Calculated properties

HSE06 run on NaNbO3 (space group Pm-3m) finished: calculated band-gap energy = 2.97 eV; vs measured: band gap = 3.29 eV (cubic perovskite)
band alignment in G0W0 (on r2SCAN's bands) run on Cs2CuSb (space group No. 63), (100) facet finished: E_vac − E_VBM at the G0W0 level = 2.07 eV, electron affinity χ at the G_0W_0 level = 0.09 eV
HSE06 run on ordered BaTa2Se2.5S1.5 (space group No. 8) finished: calculated smallest valence-to-conduction band separation at the same k-point = 1.05 eV
PBEsol+DMFT at 600 K, paramagnetic run on LiAlVF6 (space group P-31c), double counting: following, kelvin: 600 finished: largest long-lived local moment of the paramagnet along a single axis from dynamical mean-field theory = 3.0 μB, largest DMFT instantaneous on-site magnetic moment (z component) = 3.01 μB
r²SCAN run on TiMnPdAl (space group No. 216) finished: E_form = -0.46 eV per atom
r²SCAN run on LaPtIn2 (space group No. 63) finished: cell volume per atom = 23.8 Å^3/atom
r²SCAN run on Mn3Al5 (space group I4/mmm) finished: theoretical density = 4.42 g/cc, formation energy ΔEcp relative to the most competing phases = -10 meV per atom, cohesive energy (E_coh) = 3.74 eV per atom, total DOS at the Fermi energy = 0.29 per eV per atom
r²SCAN run on V2CO (space group R-3m), no spin finished: G-modulus = 124 GPa, Young's modulus E = 323 GPa
r2SCAN+U run on NaAgFe2O4 (space group No. 194) finished: cell volume per atom = 11.6 Å^3/atom
r2SCAN+U run on CoMnO2 (space group No. 33) finished: E_form = -1.60 eV per atom
PBE run on Dy3Tl2 (space group No. 127) finished: cell volume per atom = 29.2 Å^3/atom
r2SCAN+U run on La2FeReO8 (space group No. 82) finished: cell volume per atom = 13.8 Å^3/atom